Computed values

When a Ga atom (with a share of the trapped electrons; neighbours O at 1.92, 1.92 and 1.99 Å; nearest metal In at 2.72 Å; 2.61 Å from the defect) at interstitial H (charge -1; as a hydroxyl; nearest metals Ga at 2.3 Å, Ga at 2.4 Å, In at 2.5 Å, Ga at 2.6 Å and In at 2.9 Å) in amorphous indium gallium zinc oxide with an atomic ratio of In:Ga:Zn = 1:2:1 is calculated with r²SCAN (remark: a learned potential made the glass; metals trap two of the electrons, and in HSE06 such forms are almost never as stable as charge +1; includes a lasting rearrangement of the glass), the sphere-projected s population difference for the same atom (defective minus defect-free) is 0.10.
When substitutional Zr on the Ga site in Ga7AlAs8 (F-43m) (an ordered alloy, on the 24g site with 4 As neighbours at a mean 2.46 Å, with the pure elements as reservoirs) is calculated with HSE06 (remark: a hybrid suits this metal reservoir poorly; not checked against measurements), the midgap formation energy is 0.63 eV, the favored charge state for the Fermi level at the gap center is 1 e, the E_form at the VBM (q = +1) is -0.12 eV and the E_form at the VBM (q = 0) is 0.96 eV.
When Mo(321): BH2OC(CH3)(CHC(CH3)(O))* -> BHOC(CH3)(CHC(CH3)(O))* + H* is calculated with optB88-vdW//rev-vdW-DF2 (remark: the same calculation in rev-vdW-DF2 missed its lab check; a lower, chelated state may have been missed), the activation barrier relative to the adsorbed reactant is 0.20 eV.
When Mg interstitial in a-CaMgSi2O6 (charge 0, mean over cells' lowest sites) is calculated with HSE06 on r2SCAN geometries (remark: not checked against measurements; a learned potential made the glass), the dissolution energy with respect to a free Mg atom is -1.63 eV.
We ran r2SCAN+rVV10 on B1-phase AlN with Be occupying 12.5% and Hf occupying 12.5% of cation sites (stress-free, one quasi-random Al36Be6Hf6N48 cell) (remark: this method missed its lab check) and found that its energy referenced to the wurtzite polymorph is 234.1 meV per formula unit.
We ran r2SCAN+rVV10 on the added Ni atom (originally bonded to 3 Ni) carrying 2 Cl on Ni(111) + adatom (1.30 nm² cell) and found that its Bader charge of the Ni atom is 0.49 e, its Σq_Bader over the ligands is -1.08 e, its outward shift of the Ni atom is 0.17 Å, its shortest bond length between the Ni atom and the surface is 2.35 Å and its number of bonds still linking the Ni atom to the surface is 2.
We ran PBEsol on HSE06 geometries on Y on Hf's site in HfO2 (Pca21) (charge 0, spin 1/2, about C1 symmetry) (remark: a lower, rearranged state exists; the defect's images may have set the spin's place; the electron may be partly the host's own) and found that its combined contribution of all hafnium atoms to the net spin magnetisation is -0.03 electrons, its combined contribution of all oxygen atoms to the net spin magnetisation is 1.03 electrons and its combined contribution of all yttrium atoms to the net spin magnetisation is 0.00 electrons.
When the elementary step Co(CO)3(NO)* → Co(CO)2(NO)* + CO* over the Al/Co termination of CoAl(110) after deposition of 14.3 Al atoms per nm² (0.91 nm² cell) is calculated with harmonic transition-state theory on r2SCAN+rVV10//rev-vdW-DF2 (remark: the same calculation in rev-vdW-DF2 missed its lab check on clean surfaces' barriers; the surface itself rearranges; only an estimate, as no saddle converged; the slab's lower magnetic state isn't used; may be too fast, as any rise to the separated fragments isn't counted), the log10 of the reaction probability per gas-surface collision at 300 °C is 0.0.